Simulation summary

LAK on r2SCAN geometries predicts that a Ga atom (bonded to 4 O at 1.80 to 1.92 Å) in InGaZnO4 in the amorphous phase (defect-free, melt-quenched sample 1) (remark: such values missed their lab check; a learned potential made the glass) has a ⁷¹Ga QCC (C_Q) of 12.7 MHz.